Computed values

Task: estimate the PBEsol result for a neutral vacant In site (Va_In) (next to 2 As and 2 Sb) in In₃Al₃As₄Sb₂ (space group C222) (supercell of 24 atoms).
Answer: average displacement of first-nearest-neighbor atoms away from the defect site -0.403 Å and greatest distance moved by any host atom 0.603 Å

Q: What does r2SCAN+D3(BJ) give for a neutral vacant Se site (Va_Se) (3-fold site) in tin selenide (Sn₂Se₃) (space group R-3m) (supercell of 35 atoms)?
A: The average displacement of first-nearest-neighbor atoms away from the defect site is -0.199 Å and the greatest distance moved by any host atom is 0.204 Å.